Computed values

We ran DFT (r2SCAN) on FeCo3 (space group P4/mmm, tetragonal) (under biaxial strain of +2% in the (001) plane) and found that its density of states N(E) averaged over approximately EF ± 0.2 eV is 0.776 states/eV per atom, its average vF is 4.090 10⁵ m/s, its spin polarisation in the vicinity of the Fermi level is -68.62 % and its highest spin moment of any atom is 2.836 Bohr magnetons. When ordered Sn0.5Si2Ge1.5C (space group Cm, monoclinic) (uniaxially strained by -2% along [001]) is calculated with WC, the density of states N(E) averaged over approximately EF ± 0.2 eV is 0.112 states/eV per atom. We ran PBE+D3(BJ) on InB3N3As (space group P3m1) and found that its density of states N(E) averaged over approximately EF ± 0.2 eV is 0.146 states/eV per atom. When MnSi2 (space group I4/mcm, tetragonal) is calculated with DFT (PBE), the density of states N(E) averaged over approximately EF ± 0.2 eV is 0.637 states/eV per atom. We ran revPBE on NbMo2 (space group P-3m1, trigonal) and found that its density of states N(E) averaged over approximately EF ± 0.2 eV is 0.930 states/eV per atom and its average vF is 5.468 10⁵ m/s. We ran optB86b-vdW on TaCrN2 (space group P4/mmm) (+3% biaxial strain in the (001) plane) and found that its density of states N(E) averaged over approximately EF ± 0.2 eV is 0.474 states/eV per atom, its average vF is 5.874 10⁵ m/s, its spin polarisation in the vicinity of the Fermi level is 12.31 %, its highest spin moment of any atom is 2.649 Bohr magnetons, its E_strain is 32.93 meV atom⁻¹ and its average of the two in-plane principal stresses (tension taken as positive) is 15.72 GPa. When Cr2SbTe (space group P-6m2, hexagonal) (under biaxial strain of -1.2% in the (0001) plane) is calculated with AM05, the density of states N(E) averaged over approximately EF ± 0.2 eV is 0.630 states/eV per atom, the average vF is 3.951 10⁵ m/s, the spin polarisation in the vicinity of the Fermi level is 25.97 %, the highest spin moment of any atom is 2.821 Bohr magnetons, the E_strain is 2.834 meV atom⁻¹ and the average of the two in-plane principal stresses (tension taken as positive) is -1.948 GPa. When Ti (space group Fm-3m) is calculated with DFT (PBEsol), the density of states N(E) averaged over approximately EF ± 0.2 eV is 1.651 states/eV per atom and the average vF is 3.554 10⁵ m/s.